Simulation summary

the gas-phase dissociative electron attachment e⁻ + MnH(CO)4 → Mn(CO)4⁻ + H
functional: B2GP-PLYP-D3(BJ)//ωB97X-D3(BJ)
remark: not checked against measurements; the double hybrid and the other functionals disagree
Eth (thermochemical, 0 K): -0.53 eV

Ga(allyl)(g) + e⁻ → Ga(g) + allyl⁻(g)
functional: ωB97M-V//ωB97X-D3(BJ)
remark: not checked against measurements
Eth (thermochemical, 0 K): 1.76 eV

gas-phase ion-pair formation e⁻ + BMe2Et → BMe2⁺ + C2H5⁻ + e⁻
functional: B2GP-PLYP-D3(BJ)//ωB97X-D3(BJ)
remark: not checked against measurements
Eth (thermochemical, 0 K): 10.49 eV

reaction AlCl3(CO)(g) + e⁻ → AlCl2(CO)⁻(g, weakly bound fragment complex) + Cl(g)
functional: CCSD(T)//ωB97X-D3(BJ)
remark: not checked against measurements
Eth (thermochemical, 0 K): 2.99 eV